Computed values

crystal  space group  case  functional  remark  result
hydroxylated monoclinic HfO2(001), with 7.6 bridging OH per nm², then modified (OH replaced by F: 0.9 per nm²)  -  recoil ejection of HfF from the surface, single trajectory, E_recoil = 17.99 eV, HfF with its bridging ligands kicked collectively along the outward normal, 5 Hf–O + 1 F–Hf bonds to the surface, Hf depth 1.75 Å below the top atom, cell area 1.06 nm², 0 K, leaving fragment = kicked atoms + ligands still attached − any lost  r2SCAN molecular dynamics  may be off, as the trajectory didn't conserve energy well  rise of the departing fragment at a time of 13.3 fs 0.54 Å; rise of the departing fragment at a time of 26.8 fs 1.04 Å; rise of the departing fragment at a time of 41.8 fs 1.53 Å; rise of the departing fragment at a time of 58.3 fs 2.01 Å; rise of the departing fragment at a time of 79.3 fs 2.53 Å; rise of the departing fragment at a time of 104.8 fs 3.02 Å
α-quartz SiO2(0001), 9.7 geminal silanols/nm², after OH → F exchange of 9.7 per nm²  -  one impact of a neutral 25 eV Ar atom, perpendicular incidence, path 1.19 Å from F lying 1.3 Å above the top and 1.39 Å from Si lying at the top itself, slab temperature 0 K, depths referenced to the highest host atom, positive downward  r2SCAN molecular dynamics  one trajectory, not a mean  projectile KE after 34.1 fs 14.48 eV; projectile KE after 42.3 fs 9.91 eV; projectile KE after 97.7 fs 0.21 eV; projectile KE after 161.6 fs 2.61 eV; projectile KE after 211.7 fs 3.62 eV; projectile KE after 241.1 fs 3.62 eV
the reaction CHCHCH* → CHCHC* + H* on Rh(100)  -  -  rev-vdW-DF2  not checked against measurements  reaction energy relative to isolated adsorbed species, without coadsorbate interactions 0.27 eV
antipolar orthorhombic (Pbca) ZrO2 co-doped with 6.25 cat.% Ge and 6.25 cat.% Sn  -  σ = 0, single SQS configuration, Zr28Ge2Sn2O64  DFT (LDA)  not checked against measurements  ΔE vs. Pca2_1 12.0 meV per formula unit
one Re adatom on free-standing 1L 1H-MoS2 with one substitutional Nb (Nb_Mo)  -  at the first-order saddle point of the penetration path  r2SCAN+rVV10  -  absolute out-of-plane displacement from the sheet mid-plane 0.37 Å; net Bader charge of Re 0.62 e; Hirshfeld magnetic moment of Re 0.14 μ_B; net magnetic moment (spin) 0.0 μ_B; d_min(Re–S) 2.25 Å; d_min(Re–Mo) 2.39 Å
a-InGaZnO4 surface at a coverage of 6.9 OH/nm²  -  loss peak (mostly the O-H stretch of OH bonded to Ga) in the infrared difference spectrum (after less before, reacting groups only, field normal to the surface, 20 cm-1 line width) of the step O-H* + O-SiMe2(NMe2)* → (O)2SiMe2* + HNMe2 (earlier: SiMe2(NMe2)2 binds at O-H and loses NMe2 as HNMe2), supercell cross-section 1.2 nm²  r2SCAN+rVV10  such values missed their lab check in r2SCAN+rVV10; one small patch, and a learned potential made the glass; the product may have lower forms  harmonic frequency ω 3785 1/cm
rhombohedral BaTiO3  R3m  Au on Ti's site  r2SCAN with HSE06 band edges  a charge may not be stable; such peaks were too low in GaN  PL peak position for radiative electron capture by the 0 charge state 0.95 eV
body-centered cubic columbium  -  vacancy-mediated indium diffusion on the niobium sublattice, path: the lowest for long-range travel  DFT-PBEsol  a rival form or path lies close; this method missed its lab check  migration volume (positive if pressure raises the barrier) 0.1 Å³
non-crystalline Ga-Zn oxide of metal composition Ga:Zn = 1:1  -  Zn atom (bonded to 3 O and 1 H; to 4 O without the defect; 1.67 Å from the defect) at an O vacancy holding two H (charge 0; as two H on metals; the missing O was bonded to 2 Ga and 1 Zn; nearest metals Ga at 1.7 Å, Ga at 2.9 Å, Ga at 3.1 Å, Zn at 3.6 Å and Ga at 3.7 Å)  LAK on r2SCAN geometries  such values missed their lab check; a learned potential made the glass; includes a lasting rearrangement of the glass  C_Q(⁶⁷Zn) 11.8 MHz
NH2/NH-terminated β-Si3N4(10-10) (4.5 NH2/nm², 4.5 NH/nm²)  -  etch step (*N)SiF3 + H2O(g) → *NH + SiF3(OH)(g) (H2O breaking the last Si-N back bond; once the site has reacted with 2 HF; the site also has a dative bond to *NH2), supercell cross-section 1.32 nm²  transition-state theory on rev-vdW-DF2//r2SCAN+rVV10  r2SCAN+rVV10 missed its lab check on barriers; a higher saddle may lie on the way  log10(r/s⁻¹) for barrier crossing per vacant site from the gas at 1 Torr and 25 °C -0.9; log10(r/s⁻¹) for barrier crossing per vacant site from the gas at 1 Torr and 250 °C 0.1; log10(r/s⁻¹) for barrier crossing per vacant site from the gas at 1 Torr and 600 °C 0.7; log₁₀[k(25 °C)/s⁻¹] for reaction from the adsorbed complex -0.2; log₁₀[k(250 °C)/s⁻¹] for reaction from the adsorbed complex 4.9; log₁₀[k(600 °C)/s⁻¹] for reaction from the adsorbed complex 7.5
aqueous reaction SiF3-N(SiH3)2 + F⁻ (Si–N cleavage, SiN_x cluster model)  -  no explicit water beyond the model, etchant concentration 1 mol·L⁻¹, associative mechanism  LC-ωPBE-D3(BJ)/SMD//B3LYP-D4  this method missed its lab check; the change with temperature is unreliable; rough, as its top isn't a saddle; with so few waters the barrier may be far off; ωB97M-V's Si-N barriers are far below those from measured etch rates  log10 k (Eyring, per bond, k in s⁻¹, 80 °C, 1 M etchant) -13.3
Mo3Si (trimolybdenum silicide)  Pm-3n, #223  calcium diffusion via vacancies, substitutional on the Mo site, paired with V_Mo  PBEsol on r2SCAN geometries  the same calculation in r2SCAN missed its lab check  diffusion activation energy at constant vacancy concentration 2.66 eV
beta-gallium sesquioxide  C2/m, #12  Li_Ga-Al_Ga, charge -1, spin 1/2, on the Ga site with 4 O at a mean 1.84 Å and the Ga site with 6 O at a mean 2.00 Å, about C1 symmetry, nucleus: O with 2 Ga at 2.01 Å and 1 Li at 2.05 Å, with the most spin  PBEsol on HSE06 geometries  -  a_iso(¹⁷O) -22.0 MHz; axial component of the ¹⁷O hyperfine tensor, (A∥ − A_iso)/2 -89.8 MHz; ¹⁷O quadrupolar coupling constant C_Q -8.01 MHz; Voronoi atomic spin population ρ 0.623 electrons
Ta  Im-3m  Li migration by the vacancy mechanism, on Ta's site, paired with a vacancy of Ta  PBEsol on r2SCAN geometries  not checked against measurements  migration energy for three-dimensional diffusion 0.83 eV; energy of the highest solute–vacancy exchange transition state above the lowest-energy solute–vacancy pair 0.34 eV; binding energy of the solute–vacancy pair (positive values mean binding) 0.25 eV
Si at the Σ17 (530)/[001] STGB of body-centered cubic W  -  0.88 nm² per solute atom  DFT-PBEsol  the same calculation in r2SCAN missed its lab check  lowest segregation energy, referenced to a substitutional site in bulk W (negative values favour segregation) -1.03 eV
single Mg atom adsorbed on clean orthorhombic NiSi(010) (Pnma axes, b shortest)  -  unreacted with the surface  RPBE  the same calculation in r2SCAN+rVV10 missed its lab check; the thin slab distorts; the surface is metastable, as it has a lower form  atomic binding energy to the surface, referenced to the atom in vacuum (positive if bound) 2.00 eV
monoclinic (P21/c) Hf0.25Zr0.75O2 with Sc on 12.5% of the cation sites and compensating vacancies on 3.12% of the O sites  -  stress-free, one quasi-random Zr21Hf7Sc4O62 cell  r2SCAN+rVV10  -  average Born effective charge of Sc 3.90 e; average Born effective charge of Zr 5.21 e; average Born effective charge of Hf 5.13 e; average Born effective charge of O -2.59 e
a-In–Ga–Zn–O with cation ratio In:Ga:Zn = 2:3:1  -  O atom (of a hydroxyl; neighbours In at 2.18 Å (which has 6 O), In at 2.35 Å (6 O), In at 2.36 Å (6 O); H at 0.974 Å; 0.97 Å from the defect) at interstitial H (charge +1; as a hydroxyl; nearest metals In at 2.7 Å, In at 2.8 Å, In at 2.9 Å, In at 2.9 Å and In at 3.0 Å), broadening of 1 eV, energy axis shifted so the ZnO peak matches experiment  r2SCAN with a full core hole  not checked against measurements; a learned potential made the glass  O K-edge absorption cross section at the 1st of 3 peaks 1.35 Mb; cross section at the 2nd of 3 maxima in the O K-edge NEXAFS 1.04 Mb; O K-edge NEXAFS cross section at the 3rd of 3 maxima 0.48 Mb
F adsorbed on Ti(0001)  -  lowest-energy site at a coverage of 1.9 F/nm²  rev-vdW-DF2  this method missed its lab check on pure metals; magnetic, but relaxed without spin  F adsorption energy relative to gas-phase HF − ½ H2, negative when exothermic -2.92 eV
a rearranged form of bare monoclinic ZrO2(001), after replacing 2.8 O per nm² by 2 Cl each  -  1.07 nm² cell  HSE06//r2SCAN+rVV10  a rebuilt layer, which a real surface needn't reach  shift of the vacuum level from the unmodified surface, relative to the potential deep in the slab 0.25 eV
gaseous Rh((CH3)3CNH)Cl2  -  -  ωB97M-V//ωB97X-D3(BJ)  a ground state's spin is unsure  energy of the singlet state with respect to the triplet state 1.8 kJ mol⁻¹
elementary step *HCl → *Cl + *H on Ni(111)  -  -  harmonic transition-state theory on RPBE//rev-vdW-DF2  the path may rise further; only an estimate, as no saddle converged; the reactant is unbound in this method, so this means little  log10 of the forward rate constant in s⁻¹ at 200 °C 13.0; log10 of the forward rate constant in s⁻¹ at 300 °C 13.1; log10 of the forward rate constant in s⁻¹ at 400 °C 13.1
antipolar orthorhombic (Pbca) Hf0.25Zr0.75O2 doped with 6.25 cat.% Sr, charge-compensated by oxygen vacancies on 3.12% of the O sites  -  σ = 0, single SQS configuration, Zr23Hf7Sr2O62  r2SCAN+rVV10  -  average volume per cation 33.99 Å³
H-covered Ge(001)-2×1  -  reaction GeCl2(g) + H* → GeHCl2* (insertion in a surface bond) at a surface Ge atom, periodic surface cell, 2.56 nm²  ωB97M-V//r2SCAN+rVV10  not checked against measurements  energy barrier measured from the adsorbed state 1.41 eV; E_TS − E(separated reactants) 0.74 eV; reverse barrier height E_b,rev 1.78 eV; overall activation energy, largest rise from any state to a later one 1.41 eV
NiAl  Pm-3m  adsorbed atomic N on the (110) surface, unreconstructed, with the step along [1-11], on the vicinal (5 4 -1) surface with terraces 10.5 Å wide, one N per 9.9 Å of step, with N at the step, bonded to 1 Al of the step's edge, 1 Al of the terrace, 1 Ni of the step's foot and 1 Al of the step's foot  RPBE on rescaled PBEsol geometries  not checked against measurements  relative energy ΔE with respect to the most favorable terrace site -0.27 eV
aqueous Si-O scission with HF2⁻ as the etching species (SiF3-OSi(OH)3 cluster for SiO2)  -  plus 6 explicit H2O, etchant conc. 1 M, proceeding associatively  LC-ωPBE-D3(BJ)/SMD//B3LYP-D4  this method missed its lab check  overall free-energy barrier ΔG‡ (25 °C, largest climb from the reactants or any earlier minimum, even an off-pathway one) 32.8 kJ mol⁻¹; log10 k (Eyring, per bond, k in s⁻¹, 25 °C, 1 M etchant) 7.0
amorphous In-Zn oxide (In:Zn = 2:1)  -  O atom (bonded to 4 In; 3.93 Å from the defect) at an O vacancy (charge +2; the missing O was bonded to 3 In; nearest metals In at 1.9 Å, In at 2.2 Å, In at 2.5 Å, In at 3.0 Å and In at 3.2 Å)  HSE06 on r2SCAN geometries  such values missed their lab check; a learned potential made the glass  ¹⁷O quadrupolar coupling constant C_Q 2.45 MHz
vacant O site near the boundary between non-crystalline La2O3 and non-crystalline SiO2  -  0.3 Å into the amorphous SiO2 from interface 1, total charge 0, reaction: the O vacancy + H2 → 2 H on its cations  DFT (r2SCAN)  one path at one site in one model; the H2 is bound to the site; not checked against measurements  relative energy of the transition state (zero: separated neutral site and H2 gas molecule) 0.41 eV; final-state energy relative to the isolated neutral site and gas-phase H2 -0.52 eV
Ga on Si's site near the interface of SiO2 on the polar faces of GaN  -  2.0 Å into the amorphous SiO2 from interface 2, the N face, (000-1), of GaN against SiO2, at a site bonded to 1 N + 3 O  HISS  one site in one model; involves a charge at which the stack's own anions bond to each other; the same calculation in HSE06 missed its lab check  spacing of the (q/q−1) and (q+1/q) charge transition levels, U_eff = ε(q/q−1) − ε(q+1/q), at q = 0 1.16 eV
two-atom system of uncharged La and Pb in free space  -  lowest-energy spin-unrestricted solution found  scalar-relativistic r2SCAN  -  ⟨S^2⟩ at 1.5 Å separation 0.76; ⟨S^2⟩ at 1.6 Å separation 0.76; ⟨S^2⟩ at 1.8 Å separation 0.76; ⟨S^2⟩ at 2 Å separation 0.76; ⟨S^2⟩ at 2.2 Å separation 0.76; ⟨S^2⟩ at 2.4 Å separation 0.77
gas-phase dissociative electron attachment e⁻ + ZnCl2(NHMe2) → ZnCl2⁻ + HNMe2  -  -  CCSD(T)//ωB97X-D3(BJ)  not checked against measurements  minimum energy thermochemically required for the reaction at 0 K 0.15 eV
isolated Ir adatom on single-layer hexagonal BN  -  -  r2SCAN+rVV10  functionals disagree on its spin  shortest distance to an B atom at the transition state of the lowest-barrier hop 2.17 Å; adatom height at the transition state of the easiest hop, relative to the clean surface's outermost atom 2.22 Å; net atomic charge from Bader analysis at the saddle of the easiest hop -0.05 e; adatom local spin magnetic moment, magnitude, by Hirshfeld analysis at the saddle of the minimum-barrier hop 2.67 μ_B